Calculations on rutile VO2 in P42/mnm (-1% uniaxial strain along [110]) with DFT (PBEsol) (remark: without LO-TO splitting) yield a highest phonon wavenumber at q = 0 (without LO–TO splitting) of 710 1/cm. As measured, unstrained VO2 (low-temperature phase, P21/c) has a highest zone-centre phonon of 710 cm⁻¹ (infrared-active, E perpendicular to a_m, infrared spectroscopy).

Calculations on Pt4InGa3Ge4 in P-43m with MACE-MPA-0 (machine-learned potential) (remark: without LO-TO splitting) yield a highest phonon wavenumber at q = 0 (without LO–TO splitting) of 190 1/cm.

Calculations on SrCaNCl in R-3m with PET-MAD-S 1.6 (machine-learned potential) (remark: without LO-TO splitting) yield a highest phonon wavenumber at q = 0 (without LO–TO splitting) of 484 1/cm.

With DFT (PBEsol), we obtain for TiAg in Pmma (remark: without LO-TO splitting) a highest phonon wavenumber at q = 0 (without LO–TO splitting) of 232 1/cm.

With DFT (r2SCAN), we obtain for CdBeZn2O4 in I-42m (remark: without LO-TO splitting) a highest phonon wavenumber at q = 0 (without LO–TO splitting) of 673 1/cm.

With PET-OMat-S+D3(BJ) (machine-learned potential), we obtain for Na2PdS2 in Immm (remark: without LO-TO splitting) a highest phonon wavenumber at q = 0 (without LO–TO splitting) of 332 1/cm.

With DFT (PBEsol), we obtain for La2Rh in R-3m (remark: doubtful: it relaxed to a cell whose proportions differ from the given one's by over 8%; without LO-TO splitting) a highest phonon wavenumber at q = 0 (without LO–TO splitting) of 134 1/cm.

Calculations on rhombohedral molybdenum diboride with PET-MAD-S 1.6 (machine-learned potential) (remark: without LO-TO splitting) yield a highest phonon wavenumber at q = 0 (without LO–TO splitting) of 888 1/cm.

With hybrid DFT (HSE06), we obtain for BAlAs2 in Pmm2 (remark: without LO-TO splitting) a highest phonon wavenumber at q = 0 (without LO–TO splitting) of 639 1/cm.

Calculations on Ba2Ca2P2O in I4/mmm with DFT (PBEsol) (remark: without LO-TO splitting) yield a highest phonon wavenumber at q = 0 (without LO–TO splitting) of 365 1/cm.

Calculations on K2BeO2 in I4/mmm with MACE-MPA-0 (machine-learned potential) (remark: without LO-TO splitting) yield a highest phonon wavenumber at q = 0 (without LO–TO splitting) of 1424 1/cm.

With HISS, we obtain for Au2AgZn in P4/mmm (remark: without LO-TO splitting) a highest phonon wavenumber at q = 0 (without LO–TO splitting) of 169 1/cm.

Calculations on η-Ti3N2 in R-3m with DFT (PBEsol) (remark: without LO-TO splitting) yield a highest phonon wavenumber at q = 0 (without LO–TO splitting) of 562 1/cm.

Calculations on AgTaCl6 in R-3 (under biaxial strain of +0.75% in the (0001) plane) with PET-OMAD-S+D3(BJ) (machine-learned potential) (remark: without LO-TO splitting) yield a highest phonon wavenumber at q = 0 (without LO–TO splitting) of 373 1/cm.

With PET-OMAD-S (machine-learned potential), we obtain for KGeP in P63mc (remark: without LO-TO splitting) a highest phonon wavenumber at q = 0 (without LO–TO splitting) of 349 1/cm.

With DFT (PBEsol), we obtain for Ni3In2Bi in P6/mmm (remark: without LO-TO splitting) a highest phonon wavenumber at q = 0 (without LO–TO splitting) of 235 1/cm.

Calculations on SrCaYAgSe4 in P2/m (under biaxial strain of -1.6% in the (001) plane) with DFT (PBEsol) (remark: without LO-TO splitting) yield a highest phonon wavenumber at q = 0 (without LO–TO splitting) of 238 1/cm.

Calculations on HgP2 in P63/mmc (at 4 GPa) with HSE06+D3(BJ) (remark: without LO-TO splitting) yield a highest phonon wavenumber at q = 0 (without LO–TO splitting) of 551 1/cm.

With PET-MAD-S 1.6 (machine-learned potential), we obtain for BaMgGaSn2 in I-4m2 (remark: without LO-TO splitting) a highest phonon wavenumber at q = 0 (without LO–TO splitting) of 232 1/cm.

With PET-OMAD-S (machine-learned potential), we obtain for MgCd2PbSSe3 in Pm (lattice fixed to that of MgCd2HgSSe3) (remark: without LO-TO splitting) a highest phonon wavenumber at q = 0 (without LO–TO splitting) of 358 1/cm.

With MACE-MPA-0 (machine-learned potential), we obtain for ZrTa2AlC2 in P63mc (remark: without LO-TO splitting) a highest phonon wavenumber at q = 0 (without LO–TO splitting) of 601 1/cm.

Calculations on Pb4Bi2O in I4/mmm with DFT (r2SCAN) (remark: without LO-TO splitting) yield a highest phonon wavenumber at q = 0 (without LO–TO splitting) of 102 1/cm.

With DFT (r2SCAN), we obtain for BaLaS2F in P4/nmm (under biaxial strain of -1% in the (100) plane) (remark: without LO-TO splitting) a highest phonon wavenumber at q = 0 (without LO–TO splitting) of 375 1/cm.

With PBEsol+D3, we obtain for Ca2PF in Pmmn (remark: without LO-TO splitting) a highest phonon wavenumber at q = 0 (without LO–TO splitting) of 367 1/cm.